First-principles data

Formula	Symmetry	System	Theory	Remark	Result
CsReO4 (cesium perrhenate)	#36	-	PBE0	-	electronic permittivity 2.33; lowest optical vibration at Γ -4 cm⁻¹; highest vibration at Γ, with the longitudinal shift 1032 cm⁻¹
(1-20) Hf3O12Tb4 surface	#2	-	r²SCAN	-	surface energy 1.17 J/m²
Al2BeS4	#227	temperature: 300	HSE06	-	lattice thermal conductivity along c at 300 K by the Boltzmann equation in HSE06 15.33 W/(m K)
N2O4ScSi2Y	#15	-	r²SCAN	-	formation energy -2.87 eV per atom
B5NiV3	#63	-	r²SCAN	-	density 5.89 g/cm³; states at Fermi level 0.433 per eV per atom
AgCs2In3Te6	#15	-	r²SCANh	-	calculated least direct gap 2.02 eV; calculated band gap with spin-orbit coupling 1.78 eV; density 5.03 g/cm³; energy above competing phases -5 meV/atom
Ba2GeO12Pb2Ti3	#160	-	r²SCANh	-	net magnetic moment 0.00 μB per atom
Sn7Te2Cl10	P1	-	r²SCAN+rVV10	-	volume 28.6 Å³ per atom
N3Sc2Zr	#164	-	r²SCAN	-	bulk modulus 229 GPa
NdDyBiO4I	P4mm	-	HSE06	-	density 7.71 g/cm³; energy above competing phases 41 meV/atom
(0001) La4O24Pb4Ti7 surface	#143	-	r²SCAN	-	surface energy 0.92 J/m²
GaSbSe3	#160	-	r²SCAN+rVV10	-	shear modulus 17 GPa; Young's modulus 43 GPa
(100) O3RbTe surface	#225	-	r²SCAN	may be polar	surface energy 0.35 J/m²
Mg2O8W3	#186	-	G0W0 with the Bethe-Salpeter equation (from r²SCAN)	-	calculated optical gap by G0W0 and the Bethe-Salpeter equation 2.20 eV; energy of the lowest direct exciton by G0W0 and the Bethe-Salpeter equation 2.24 eV; calculated binding energy of the exciton that the optical gap counts 1.23 eV
ScAlO3 (scandium aluminate)	#160	-	Boltzmann equation in the hybrid HSE06	-	share of the lattice thermal conductivity that is tunnelling between modes at 300 K by the Boltzmann equation in HSE06 1.30 %; ratio of the best direction's lattice thermal conductivity to the worst's at 300 K by the Boltzmann equation in HSE06 1.19; lattice thermal conductivity in its worst direction at 300 K by the Boltzmann equation in HSE06 19.40 W/(m K); mean width of the phonons, as a share of their frequency, at 300 K by the Boltzmann equation in HSE06 1.43 %; mean lattice thermal conductivity at 300 K by the Boltzmann equation in HSE06 21.80 W/(m K); mean lattice thermal conductivity in HSE06 at 300 K in grains of 20 nm 8 W/(m K)
CuCdScO3	R3m	temperature: 300	Boltzmann equation in PET-MAD, on a structure that the potential relaxed and DFT didn't	-	mean lattice thermal conductivity at 300 K by the Boltzmann equation in a learned potential 3.99 W/(m K); lattice thermal conductivity in its best direction at 300 K by the Boltzmann equation in a learned potential 4.42 W/(m K); lattice thermal conductivity in its worst direction at 300 K by the Boltzmann equation in a learned potential 3.77 W/(m K); ratio of the best direction's lattice thermal conductivity to the worst's at 300 K by the Boltzmann equation in a learned potential 1.17; mean lattice thermal conductivity with one isotope of each element at 300 K by the Boltzmann equation in a learned potential 4.01 W/(m K); mean width of the phonons, as a share of their frequency, at 300 K by the Boltzmann equation in a learned potential 2.82 %